{"compound": "rhombohedral TaNbCN", "space_group": "R3m, #160", "method": "DFT (PBEsol)", "electronic DOS in a window of about ±0.4 eV centered on the Fermi energy [states/eV per atom]": 0.300}
{"compound": "In2GaP3", "space_group": "P3m1", "system": "Ge substituting for In (site 2 of 2), 1 in 8", "method": "LAK", "theoretical largest gap near EF [eV]": 1.326, "theoretical E_gap (HOMO-LUMO) [eV]": 0.000}
{"compound": "Pd2PtNi12", "space_group": "C2/m", "method": "DFT-LDA", "net spin moment [μB/atom]": 0.6}
{"compound": "PtPdSe4", "space_group": "P21/c", "method": "DFT (PBEsol)", "mean atomic volume [A^3/atom]": 22}
{"compound": "cubic TiC(001) slab", "system": "8.6 Å film", "method": "PW91", "remark": "doubtful: it includes the strain energy of another functional's geometry", "E_surf [J/m²]": 1.6, "experiment": "TiC (Fm-3m): mean surface energy = 1.19 J/m² (polycrystal)"}
{"compound": "MnCoB2", "space_group": "Pmn21", "system": "(100) surface, 6.0 Å film", "method": "DFT (PBEsol)", "average nearest-neighbor distance ⟨dNN⟩ [Å]": 1.920, "slab thickness between the outermost nuclei [Å]": 4.601, "shortest nearest-neighbor distance [Å]": 1.772}
{"compound": "Hf2TiC3", "space_group": "I4/mmm", "method": "SevenNet-0 (machine-learned potential)", "bulk modulus B0 [GPa]": 262}
{"compound": "H₂FeO₂", "system": "Co dopant on a Fe site (CoFe) in a sheet, 1 in 7", "method": "DFT (PBEsol)", "remark": "doubtful: the moment doesn't fit the electron count, so bands are partly filled on this k-mesh", "total magnetic moment per cell [Bohr magnetons]": 27.22, "largest atomic spin magnetic moment [Bohr magnetons]": 3.634}
{"compound": "trigonal Zn₂STe", "space_group": "P3m1, #156", "method": "r2SCAN meta-GGA", "mean atomic volume [A^3/atom]": 24}
{"compound": "Zn4GeSiO8", "space_group": "I-4", "system": "neutral Zn interstitial, 28-atom cell", "method": "DFT (PBEsol)", "maximum displacement of a host atom from its unrelaxed position [Å]": 2.300}
{"compound": "Ta2CuAl", "space_group": "Pmmm", "system": "(110) surface, 9.3 Å film", "method": "DFT (PBE)", "theoretical band gap [eV]": 0.0}
{"compound": "trigonal InGaNSb", "space_group": "P3m1, #156", "method": "DFT (PBEsol)", "electronic DOS in a window of about ±0.2 eV centered on the Fermi energy [states/eV per atom]": 0.215, "Fermi-surface average of vF [10⁵ m/s]": 4.419}
{"compound": "IrPtCu2Al8", "space_group": "P422", "method": "DFT (PBEsol)", "electronic DOS in a window of about ±0.4 eV centered on the Fermi energy [states/eV per atom]": 0.376, "ω_max(Γ) of the simulation cell [cm⁻¹]": 342.6, "energy of mixing ΔE_mix (reference states: PtCuAl₄ and IrCuAl₄, both in space group I422) [meV atom⁻¹]": -1.750}
{"compound": "Y2Te2S", "system": "neutral S-on-Te antisite in a sheet, 35-atom cell, from the pure elements", "method": "rSCAN", "remark": "doubtful: it includes the strain energy of another functional's geometry", "E_f [eV]": -1.4}
{"compound": "monoclinic HfSi₃O₈", "space_group": "P2/m, #10", "system": "N dopant on an O site (NO) (site 2 of 4), 6.25% N", "method": "DFT (PBE)", "remark": "doubtful", "largest atomic spin magnetic moment [Bohr magnetons]": 0.230}
{"compound": "LiLaSb2", "space_group": "P4/nmm", "system": "(100) surface, 4.3 Å film", "method": "DFT (PBEsol)", "remark": "doubtful", "electronic DOS in a window of about ±0.2 eV centered on the Fermi energy [states/eV per atom]": 0.394}